Computed values

We ran optB86b-vdW on the YB2C (010) surface (Pbam, orthorhombic) (6.8 Å slab) (remark: doubtful: it includes the strain energy of another functional's geometry) and found that its surface energy γ is 2.7 J m⁻².
When the Ti4BiN2S (11-20) surface (P-6m2, hexagonal) (6.4 Å slab) is calculated with r²SCAN+SOC, the computed electronic band gap is 0.0 eV.